Calculated properties

NbHf<sub>4</sub>N<sub>5</sub> (space group I4/m, tetragonal), neutral N vacancy (VN) (next to 5 Hf and 1 Nb), 30-atom cell | WC | near-Fermi-level density of states (DOS, window half-width ≈ 0.4 eV): 0.310 states/eV per atom
In3Se2S2 (space group C2/m), (110) surface, 14.8 Å film | PBEsol+D3(BJ) | electron affinity χ: 5.04 eV
NiSe(1 0 0) (space group P4<sub>2</sub>/mnm, tetragonal), 9.6 Å film | DFT-HSE06 (remark: doubtful: it includes the strain energy of another functional's geometry) | γ<sub>surf</sub>: 0.43 J/m2
VHf<sub>3</sub>C<sub>2</sub>As<sub>2</sub> (space group P3m1, trigonal), neutral As vacancy (Vac<sub>As</sub>) (next to 6 Hf), 32-atom cell, from the pure elements | r2SCAN+SOC (remark: doubtful: it includes the strain energy of another functional's geometry) | formation energy E<sub>f</sub>: 2.47 eV